tin monotelluride (Cmcm); r2SCAN+rVV10; net spin moment 0.00 μB/atom
Pb4Ta2TeSe3 (R3m); r2SCAN+rVV10 (remark: the magnetic order is undecided); net spin moment 0.02 μB/atom
KYPt2Sb2 (P6_3/mmc); DFT (PBEsol); net spin moment 0.00 μB/atom
Mg3MoN4 (I-42m); r2SCAN meta-GGA; net spin moment 0.00 μB/atom
FeZrS (F-43m); r2SCAN meta-GGA; net spin moment 0.00 μB/atom
Th2CdTe (Fm-3m); DFT (PBEsol); net spin moment 0.00 μB/atom
GaSn2Br5 (Pbcn); r2SCAN+rVV10; net spin moment 0.00 μB/atom
Pt3InH (Pm-3m); r2SCAN meta-GGA; net spin moment 0.00 μB/atom
TlTiS2 (R-3m); r2SCAN meta-GGA; net spin moment 0.00 μB/atom
Tl4(IO3)I3 (Cm); r2SCAN+rVV10; net spin moment 0.00 μB/atom
K2ZrGeSe4 (I-42m); r2SCAN meta-GGA; net spin moment 0.00 μB/atom
TiOsP (P-62m); r2SCAN meta-GGA; net spin moment 0.00 μB/atom
ZrNSe (P-3m1); r2SCAN meta-GGA; net spin moment 0.00 μB/atom
Ca2ZnGa2Si (P-6m2); r2SCAN meta-GGA; net spin moment 0.00 μB/atom
InTi2Si2N5 (R-3m); r2SCAN+rVV10; net spin moment 0.00 μB/atom
diphosphorus trisulfide (C2); r2SCAN+D4; net spin moment 0.00 μB/atom